Calculated properties

| crystal | symmetry | method | remark | magnetization M [μB per atom] |
|---|---|---|---|---|
| Mn9CoPt2 | P-3m1 | HISS | not the ground state; doubtful: the run may have ended in a false, metastable or unconverged electronic or spin state | 0.92 |
| MnPt3Ga2 | P-3m1 | r²SCAN | not the ground state | 0.71 |